Formula	Space group	System	Theory	Remark	Result	experimental value
NbRh	P4/mmm	-	r²SCAN	-	bulk modulus 237 GPa	-
half-Heusler TiPdSn	F-43m	-	r²SCAN	-	volume 19.6 Å³/atom	-
SrV2O5	Pmmn	-	r²SCAN+U	-	volume 13.3 Å³/atom	-
Cd4TeS3	Pmn21	(010) facet	r²SCAN+rVV10	-	ionization energy 5.84 eV	-
Sc2Ni3Ge4	Cmce	-	r²SCAN	-	bulk modulus 136 GPa	-
Fe2Ni3	C2/m	-	r²SCAN	-	shear modulus 74 GPa; Young's modulus 198 GPa	-
2H-SnS2	P-3m1	-	the RPA on formation and cohesion (on r²SCAN's orbitals)	from white Sn	formation energy by the RPA -0.55 eV per atom	formation enthalpy = -0.532 eV/atom (298 K)
Fe2Co3Al	P-3m1	-	r²SCAN	-	shear modulus 122 GPa; Young's modulus 307 GPa	-
PtSi3P2	P1	-	r²SCAN	-	energy of formation -0.46 eV/atom	-
CClF3	Cmc21	-	r²SCAN+D4	-	energy of formation -1.56 eV/atom	-
B1 KF	-	-	r²SCAN	-	calculated band gap 6.91 eV	band gap = 11.0 eV (NaCl structure, approximate value)
CrB-type NbB	-	-	r²SCAN	-	net moment 0.00 μB/atom	-
half-Heusler ZrNiSn	F-43m	(111) surface, no spin	r²SCAN	-	surface energy 1.89 J/m2	-
Sc4TiN5	C2/m	double counting: following, bands: r2scan, kelvin: 600	r²SCAN+DMFT at 600 K, paramagnetic	-	paramagnet's gap by DMFT 0.0 eV; mass enhancement by DMFT 1.06; electronic heat capacity coefficient γ by DMFT, per formula unit 4.0 mJ/(mol K²); lasting local moment by DMFT 0.03 μB; instantaneous local moment by DMFT 1.314 μB	-
sulvanite-type Cu3TaTe4	-	-	r²SCAN	-	bulk modulus 34 GPa	-
ScZr	P-6m2	-	r²SCAN	-	density 4.72 g/cm³; energy above competing phases 37 meV/atom; cohesive energy 4.83 eV/atom; states at Fermi level 1.26 per eV per atom	-